DFT results

## ordered In0.75Al0.25As (P-43m, cubic), magnesium interstitial defect, chemically ordered alloy, growth conditions giving the lowest formation energy, Δμ(Mg) = -0.82 eV with respect to elemental Mg
r2SCAN+rVV10 with HSE06 band edges + a hydrogenic model with r2SCAN's band mass results
remark: a lower state may be missing; not checked against measurements
energy of formation for net charge +1 with the electron chemical potential at the VBM: 0.75 eV
energy of formation for net charge 0 with the electron chemical potential at the VBM: 1.78 eV

## non-crystalline In–Ga–Zn oxide with [In]:[Ga]:[Zn] = 1:1:4, O atom (bonded to 4 Zn; 2.66 Å from the defect) at an O vacancy holding one H (charge -1; as H on metal; the missing O was bonded to 4 Zn; nearest metals Zn at 1.9 Å, Zn at 2.1 Å, Zn at 2.1 Å, Zn at 2.8 Å and Zn at 3.0 Å)
LAK on r2SCAN geometries results
remark: such values missed their lab check; a learned potential made the glass; it may ionize in a larger cell; metals trap two of the electrons, and in HSE06 such forms are almost never as stable as charge +1
¹⁷O quadrupolar coupling constant C_Q: -3.54 MHz

## a free-standing (10-10) film of 6 cation layers cut from wurtzite (P63mc) AlN, 2×1 cell, with 3 H2O taken up on each face per 31 Å² cell
r2SCAN+rVV10 results
remark: not checked against measurements
interlayer spacing between cation layers 1 and 2 (numbered from the surface, averaged over both faces): 2.700 Å
interlayer spacing between cation layers 2 and 3 (numbered from the surface, averaged over both faces): 2.688 Å
interlayer spacing between cation layers 3 and 4 (numbered from the surface, averaged over both faces): 2.687 Å

## pristine (100) surface of TiN, bis(ethylcyclopentadienyl)ruthenium adsorbed on a full inhibitor layer of butylamine (bound by BuNH2 → C4H10N* + ½ H2; 5.6 per nm²), less one molecule per cell,, 1.78 nm² supercell
rev-vdW-DF2//r2SCAN+rVV10 results
remark: not checked against measurements
energy of molecular adsorption, with negative values meaning bound: -0.78 eV

## SiGe (F-43m) with Tl replacing 3.12% of the Ge atoms (7.3×10²⁰ cm⁻³), ordered alloy, periodically repeated neutral dopants, lattice constants fixed at the undoped r2SCAN values, no SOC
TASK on r2SCAN geometries results
remark: not checked against measurements
folding-corrected band slope dE/dk at the Fermi surface relative to the undoped band's: 0.98
unfolded-band spectral weight at kF: 77 %
Tl character of the band at the Fermi surface: 8.7 %
host band weight on the substitution site before doping (at the Fermi surface): 1.9 %

## monoclinic hafnium oxide (P21/c, monoclinic), fluorine replacing oxygen next to a hydrogen interstitial defect, charge +1, spin 1/2, on the O site with 3 Hf at a mean 2.08 Å, about C1 symmetry, nucleus: Hf with 7 O at 2.03 to 2.29 Å, 3.53 Å from the atom with the most spin
DD-PBE0 on HSE06 geometries results
remark: hardly checked against measurements for such a metal; this charge is never the stable one; the orbital term is left out, and may be large; the isotropic part lacks core polarization
A_iso(¹⁷⁷Hf): 14.5 MHz
axial part (A∥ − A_iso)/2 of the ¹⁷⁷Hf hyperfine tensor: -0.41 MHz

## pristine W(110), reaction HfCl4 → HfCl3* + Cl* at a full inhibitor layer of 1-hexyne (bound by BuCCH → C6H9* + ½ H2; 5.4 per nm²), less one molecule per cell,, 1.48 nm² supercell
r2SCAN+rVV10 results
remark: not checked against measurements; from a constrained structure, not a true saddle; the top may be a constrained point on the way into the layer
energy of the transition state with respect to the separated reactants: 0.78 eV
change in transition-state energy due to the inhibitor (inhibited − uninhibited, most favorable site on each): 3.80 eV

## Co(CO)3(NO) on OH/H-terminated Si(100)-(2×1), one of each per dimer, with the OH groups all on one side of the dimer row, undissociated, 0.85 molecules/nm²
r2SCAN+rVV10 results
remark: at best metastable, as a reacted form is lower in r2SCAN+rVV10
deformation energy of the substrate: 0.05 eV
energy cost of distorting the adsorbate from its free geometry to its adsorbed geometry: 0.00 eV
interaction energy of the deformed adsorbate and surface: -0.45 eV
E_ads,nl (nonlocal dispersion part of the adsorption energy): -0.25 eV

## gaseous Rh(NH2)(OAc)2, name: bis(acetato)(amido)rhodium
ωB97M-V//ωB97X-D3(BJ) results
ΔE_relax (cation, neutral geometry → cation geometry): -0.65 eV
energy change of the anion on optimisation from the neutral geometry to a rearranged minimum: -1.10 eV

## amorphous Si2N2O slab bearing NH2 (1.7 nm⁻²), OH (3.4 nm⁻²) and NH (3.4 nm⁻²), reaction N-H* + PH3 → N-PH2* + H2, 1.18 nm² supercell
HSE06-D3(BJ)//r2SCAN+rVV10 results
remark: r2SCAN+rVV10 missed its lab check on barriers; its edge-sharing tetrahedra may be unusually reactive; one patch of a glass that a learned potential made; the slab has a lower form
activation energy Ea referenced to the adsorbed state: 2.41 eV
energy of the transition state with respect to the separated reactants: 2.00 eV

## O vacancy with added Cl near the interface of orthorhombic Hf0.5Zr0.5O2(100) on amorphous SiO2, depth into orthorhombic Hf0.5Zr0.5O2 from interface 1: 0.3 Å
DFT (r2SCAN) results
remark: one site in one model; includes a wider rearrangement of the stack; the same calculation in HSE06 missed its lab check
(+1/-1) charge transition level above the VBM of orthorhombic Hf0.5Zr0.5O2: 3.71 eV

## Ga-Zn-O in the amorphous phase (Ga:Zn at. ratio 1:2), O atom (neighbours Zn at 1.90 Å (which has 3 O), Zn at 1.97 Å (4 O), Zn at 2.01 Å (4 O), Zn at 2.04 Å (3 O); 2.48 Å from the defect) at an O vacancy (charge +1; the missing O was bonded to 4 Zn; nearest metals Zn at 1.7 Å, Zn at 1.7 Å, Zn at 2.2 Å, Zn at 3.2 Å and Zn at 3.3 Å)
DFT (r2SCAN) results
remark: not checked against measurements; a learned potential made the glass; the structure isn't a minimum in HSE06; this form is never the stable one in HSE06
¹⁷O Fermi contact term: -37.4 MHz
¹⁷O hyperfine coupling Axx (smallest-magnitude principal value): -27.2 MHz
principal value of A(¹⁷O) with the second-largest magnitude: -27.3 MHz
¹⁷O hyperfine principal value (largest in magnitude): -57.8 MHz

## the gas-phase dissociative electron attachment e⁻ + SiOF(OH) → SiOF + OH⁻
CCSD(T)//ωB97X-D3(BJ) results
remark: not checked against measurements
reaction threshold energy from thermochemistry at 0 K: 3.59 eV

## non-crystalline In–Ga–Zn oxide with [In]:[Ga]:[Zn] = 3:1:2, O atom (bonded to 2 In and 1 Zn at 1.94 to 2.06 Å), no defects, quench #1
r2SCAN with semicore states results
remark: such values missed their lab check; a learned potential made the glass
¹⁷O quadrupolar coupling constant C_Q: 4.72 MHz

## hydroxylated (101) surface of α-cristobalite SiO2 with 4.9 single silanol groups nm⁻², etch step (*O)3Si(CH3) + O(g) → (*O)3Si(CH2•) + OH(g) (O• taking H), 1.63 nm² surface cell
transition-state theory on ωB97M-V//r2SCAN+rVV10 results
remark: r2SCAN+rVV10 missed its lab check on barriers; semilocal DFT tends to lower or remove radicals' barriers
log10 of the rate in s⁻¹ at which a free site reacts over the barrier with the gas at 1 Torr, 25 °C: 2.5
log10 of the rate in s⁻¹ at which a free site reacts over the barrier with the gas at 1 Torr, 250 °C: 3.2
log10 of the rate in s⁻¹ at which a free site reacts over the barrier with the gas at 1 Torr, 600 °C: 3.6
log10 k_ads→TS (s⁻¹) at 25 °C, adsorbed state as reactant: 8.6

## the reaction SiIOC(CH3)(CHC(CH3)(O))* → SiOC(CH3)(CHC(CH3)(O))* + I* on Si-terminated IrSi(011) (axes b < a < c)
harmonic transition-state theory on RPBE//rev-vdW-DF2 results
log10(kf/s⁻¹) at 200 °C: 4.4
log10(kf/s⁻¹) at 300 °C: 5.8
log10(kf/s⁻¹) at 400 °C: 6.8
log10 of the reverse reaction rate per site in s⁻¹ at unit coverages and 300 °C: 7.7

## 4H-silicon carbide, gadolinium replacing carbon, site 2a, first coordination shell 4 × Si, average site–Si distance 1.89 Å
DD-RSH-CAM results
remark: a further charge may be stable; a charge may not be stable; this method missed its lab check
most positive thermodynamically stable charge state: 5 e

## a-Al2O3/(-201) β-Ga2O3 heterostructure, O atom (bonded to 4 Al at 1.78 to 2.10 Å; 3.2 Å into the amorphous Al2O3 from the interface) in a stack
HSE06 ΔSCF results
remark: atoms' shifts narrowly missed their lab check; one small model of the interface; the glass has partly ordered; includes this model's interface dipole
O 1s photoemission peak shift on the binding-energy scale, measured from the mean position inside the β-Ga2O3: 0.26 eV

## anatase TiO2 supercell of 8 formula units with 2 Ti replaced by Sc and 2 H added interstitially, lowest-energy configuration found, zero stress
HSE06 on r2SCAN+rVV10 geometries results
remark: the same calculation in r2SCAN+rVV10 missed its lab check; these methods wrongly put other TiO2 phases below rutile
E − E_rutile: -29.0 meV per formula unit

## H/Si(111) surface, H-covered everywhere but the reaction site, reaction Cl* + H* → HCl(g) (recombinative desorption) at two neighbouring top atoms (Ge-Cl and Ge-H), 1.15 nm² surface cell
r2SCAN+rVV10 results
remark: the saddle may be that of another motion
d(Cl–H) at the TS (bond formed): 1.29 Å
d(Ge–H) at the TS (bond cleaved): 4.62 Å
d(Ge–Cl) at the TS (bond cleaved): 2.81 Å
lower bound on the magnitude of the imaginary frequency at the transition state: 175 cm-1

## atomic Mo adsorbed on Mo(321)
rev-vdW-DF2 results
d_min(Mo_ads-Mo_surf): 2.39 Å

## PH2 adsorbed on Si-terminated CoSi2(111)
rev-vdW-DF2 results
minimum adsorbate–surface P–Co distance: 2.18 Å
minimum adsorbate–surface P–Si distance: 2.24 Å
d_P–H of the adsorbed species: 1.42 Å

## CHNH2* → CNH2* + H* on the Si-terminated TaSi2(10-12) surface
harmonic transition-state theory on RPBE//rev-vdW-DF2 results
remark: the surface itself rearranges
log10(kf/s⁻¹) at 200 °C: 4.4
log10(kf/s⁻¹) at 300 °C: 6.0
log10(kf/s⁻¹) at 400 °C: 7.1
log10 of the reverse reaction rate per site in s⁻¹ at unit coverages and 300 °C: 5.4

## gas-phase DEA reaction OsH3 + e⁻ → OsH2 + H⁻
r2SCAN-D4//ωB97X-D3(BJ) results
remark: not checked against measurements
reaction threshold energy from thermochemistry at 0 K: 2.36 eV

## Ta3P (P42/nbc)
optB88-vdW//rev-vdW-DF2 results
remark: not checked against measurements
ΔGf(200 °C) in the harmonic approximation, relative to solid Ta and black P: -0.536 eV per atom
ΔGf(300 °C) in the harmonic approximation, relative to solid Ta and black P: -0.531 eV per atom
ΔGf(400 °C) in the harmonic approximation, relative to solid Ta and black P: -0.526 eV per atom

## reaction cyclo[CH2CHCHCHCHCH]* → C6H6* + H* on Ru/Si-terminated CsCl-type RuSi(110)
harmonic transition-state theory on rev-vdW-DF2 results
remark: this method missed its lab check on barriers
log10(kf/s⁻¹) at 200 °C: 7.3
log10(kf/s⁻¹) at 300 °C: 8.5
log10(kf/s⁻¹) at 400 °C: 9.3
log10 of the reverse reaction rate per site in s⁻¹ at unit coverages and 300 °C: 6.0

## SiH3(NEt2) adsorbed on hydroxylated anatase TiO2(001), with 4.7 terminal OH per nm², coverage 0.78 per nm², intact
ωB97M-V//r2SCAN+rVV10 results
remark: not checked against measurements; the real surface's reconstruction is left out; at best metastable, as a reacted form is lower in r2SCAN+rVV10
E_slab+ads − E_slab − E_ads,free: -0.93 eV

## Ge dangling bond (backed by three O) with P in place of the Ge near the interface of nitrided GeO2 on Ge(001), 5.1 Å into the a-GeO2 from interface 1
hybrid DFT (HSE06) results
remark: one site in one model; the defect moves or rebonds away from this site; not checked against measurements
passivation reaction energy (negative if exothermic) exchanging atoms with black P and Ge (Fermi level at mid-gap of Ge): -1.73 eV

## 1H-MoS2 monolayer, free-standing, with two side-by-side S vacancies in the upper S plane and one Rh atom
r2SCAN+rVV10 results
remark: this method missed its lab check
−ΔE_ads at the most stable site, relative to the free atom: 4.89 eV
energy at the penetration transition state, referenced to the free atom: -1.63 eV
most favorable site energy measured from bulk rhodium: 0.90 eV
energy of the penetration transition state referenced to bulk Rh: 4.16 eV
relative energy of the deepest site (zero: adatom on pristine sheet): -1.90 eV
energy change from an adatom on the pristine sheet to the transition state for crossing the sheet: 1.36 eV

## P63mc 4H-SiC with 2.78% Al occupancy of the Si sublattice (1.3×10²¹ cm⁻³), periodic supercell, dopant charge state q = 0, h site next to 4 C, undoped r2SCAN cell parameters, site point group 3m, SOC not included
TASK on r2SCAN geometries results
remark: not checked against measurements; another form is close in energy, and other methods may prefer it
dopant-induced energy shift of the lowest-lying state split from the valence-band edge: -0.436 eV
SW of the lowest VBM sublevel: 9 %
energy of the second-lowest VBM-derived level in the doped crystal relative to the undoped VBM: 0.105 eV
spectral weight carried by the second-lowest component of the split valence band maximum: 90 %

## fragmentation of gaseous SnH(NH2)2⁺ to Sn(NH2)2⁺ and a neutral H atom
ωB97M-V//ωB97X-D3(BJ) results
remark: not checked against measurements
energy of dissociation at 0 K: 2.93 eV

## gas-phase reaction TaCl5 + SiH4 → TaHCl4 + SiH3Cl
transition-state theory on ωB97M-V//PBE0-D3(BJ) results
remark: not checked against measurements
log10(k_obs/s⁻¹) under pseudo-first-order conditions, 100 Pa co-reactant, 200 °C: -5.1
log10(k_obs/s⁻¹) under pseudo-first-order conditions, 100 Pa co-reactant, 300 °C: -3.7
log10(k_obs/s⁻¹) under pseudo-first-order conditions, 100 Pa co-reactant, 400 °C: -2.7